Computed values

formula & symmetry & case & functional & remark & surface energy σ [J/m2] \\
\hline
Mo4Ru & R-3m & (10-10) facet & r2SCAN & - & 2.89 \\
Ti3N2 & R-3c & (11-23) facet & r2SCAN & - & 2.24 \\
ScNi & Pm-3m & (221) surface, no spin & PBEsol & - & 1.67 \\
Ag2TiIn & Fm-3m & (331) facet & r2SCAN & perhaps lowered by a distortion & 1.19 \\
HgBeSe2 & I-42d & (103) facet & r2SCAN & - & 0.44 \\
In4GeSb2Te & I-42m & (102) facet & r2SCAN & - & 0.46 \\
CaTh4Bi5 & Immm & (105) surface & r2SCAN & - & 0.54 \\
MgSnP2 & I-42d & (102) facet & r²SCAN+rVV10 & - & 0.93 \\
MgGa2SiN4 & Pmn21 & (230) facet & r²SCAN+rVV10 & - & 2.13 \\
NaPH2 & C2/c & (100) surface & r²SCAN+rVV10 & - & 0.21 \\
LiSbTe2 & R-3m & (10-17) facet & r²SCAN+rVV10 & - & 0.38 \\
KAu3Cd2 & Cmcm & (111) facet & r2SCAN & - & 0.57 \\
RbAg3Te2 & C2/m & (001) facet & r²SCAN+rVV10 & - & 0.33 \\
Sc5HfN5 & C2/m & (201) facet & r2SCAN & - & 1.76 \\
ordered In0.5Al0.5Bi & I-42d & (110) facet & r2SCAN & - & 0.39 \\
KLa2NbO6 & C2/m & (001) surface & r2SCAN & - & 0.52 \\